Crystal  Space group  Case  Functional  Remark  Result
acac* + CH3CH2OH* → Hacac* + CH3CH2O* on Pt(111)  -  Hacac: acetylacetone (enol), acac: acetylacetonate  r2SCAN+rVV10//rev-vdW-DF2  not checked against measurements  reaction energy (each species adsorbed separately) 0.03 eV
Er-doped antipolar orthorhombic Pbca Hf0.5Zr0.5O2 with 6.25% Er on the cation sites and 1.56% charge-compensating O vacancies on the O sites  -  film constrained in plane to the (111) net of the polar phase, biaxially strained by -2%, own lowest-energy orientation, alloy modeled by one Hf15Zr15Er2O63 SQS  HSE06 on r2SCAN+rVV10 geometries  not checked against measurements; 4f levels left out  calculated band gap (counting any defect levels) 4.9 eV
Pt_5/TiO2(110) (rutile, clean surface)  -  most stable cluster geometry obtained, surface reaction not included  r2SCAN+rVV10  this method missed its lab check; depends on the slab's thickness  binding energy per atom against isolated adatoms (positive if bound) 1.71 eV; energy to detach one atom as an isolated adatom 2.31 eV; energy per atom relative to the bulk metal 1.83 eV; binding energy per atom against free atoms (positive if bound) 4.28 eV; energy to split into adsorbed clusters of 3 and 2 atoms 2.84 eV
Al adatom at the S surface of suspended single-layer Janus 2H-WSSe  -  -  DFT-HSE06  depends on the cell's size; the carrier is lower when delocalised; such values missed their lab check  transition level above valence band (0/-1) 2.52 eV; transition level below conduction band (0/-1) -0.28 eV; transition level relative to the vacuum level (0/-1) -3.29 eV
reaction SiCH3* → CH3* + Si* on Ni/Si-terminated NiSi(010) (axes b < a < c)  -  -  r2SCAN+rVV10//rev-vdW-DF2  the same calculation in rev-vdW-DF2 missed its lab check  activation barrier from the adsorbed reactant 0.82 eV
fragmentation of the vapor-phase Mo(CO)5(py) complex on electron capture into a Mo(CO)5⁻ ion and a pyridine molecule  -  py: pyridine  ωB97M-V//ωB97X-D3(BJ)  not checked against measurements  thermochemical threshold energy at 0 K -0.43 eV
conversion of Mo(acac)* and O* into Mo* and CH3C(O)2CHC(CH3)O* on an Mo(111) slab  -  acac: acetylacetonate  harmonic transition-state theory on RPBE//rev-vdW-DF2  the saddle is only one stage's, and another may be higher; DFT didn't follow the whole path  log10 of the forward rate constant in s⁻¹ (200 °C, per site at unit coverages) -3.8; log10 of the forward rate constant in s⁻¹ (300 °C, per site at unit coverages) -1.0; log10 of the forward rate constant in s⁻¹ (400 °C, per site at unit coverages) 1.0; log10 of the backward rate constant in s⁻¹ (300 °C, per site at unit coverages) 4.3
HfO2  Pca21  Sc on Hf's site next to Ta on Hf's site, charge +1, spin 1/2, about C1 symmetry, nucleus: O with 3 Hf at 2.04 to 2.15 Å, 2.75 Å from the atom with the most spin  DFT-HSE06  the electron may be partly the host's own  principal ¹⁷O hyperfine value (smallest in size) -0.39 MHz; principal ¹⁷O hyperfine value (middle in size) -0.49 MHz; principal ¹⁷O hyperfine value (largest in size) -14.4 MHz; core-polarization part of the isotropic ¹⁷O hyperfine coupling 3.65 MHz
the reaction AlCpCl* → Al(Cp)* + Cl* on Al/Cu-terminated θ-CuAl2(101)  -  -  r2SCAN+rVV10//rev-vdW-DF2  the same calculation in rev-vdW-DF2 missed its lab check; the top lies below the separated reactants or products  activation barrier from the adsorbed reactant -0.04 eV
orthorhombic MgZnO2 (Pmc2₁) doped with Nb at 3.12% of the Mg sites, i.e. 6.6×10²⁰ Nb per cm³  -  chemically ordered alloy, periodic neutral impurities, r2SCAN lattice of the undoped host, spin-orbit coupling neglected  TASK on r2SCAN geometries  not checked against measurements  shift on doping of the lowest level into which the valence band edge splits (majority spin) -0.044 eV; spectral weight of the lowest level into which the valence band edge splits (majority spin) 28 %; shift on doping of the second-lowest level into which the valence band edge splits (majority spin) 0.012 eV; spectral weight of the second-lowest level into which the valence band edge splits (majority spin) 61 %
hydroxylated monoclinic ZrO2 (001) with a bridging OH density of 7.5 nm⁻²  -  reaction O-H* + O-Zr(C5H5)(NMe2)2* → (O)2Zr(C5H5)(NMe2)* + HNMe2 (later ligand exchange; following O-H* + ZrCp(NMe2)3 → O-Zr(C5H5)(NMe2)2* + HNMe2; the grafted Zr is bonded to two O and one OH of the surface), 1.07 nm² supercell  HSE06-D3(BJ)//r2SCAN+rVV10  not checked against measurements  reaction energy (to the separated products) 0.11 eV; reaction energy (to the separated products, at the best site found) 0.01 eV; reaction energy (to the adsorbed products, before desorption) -1.23 eV; desorption energy of the gaseous product 1.34 eV
amorphous 2:3:1 indium-gallium-zinc oxide  -  O atom (bonded to 1 In, 1 Ga and 1 Zn at 1.81 to 2.08 Å), pristine, quenched model 7  HSE06 on r2SCAN geometries  such values missed their lab check; a learned potential made the glass  quadrupole coupling C_Q of ¹⁷O -5.40 MHz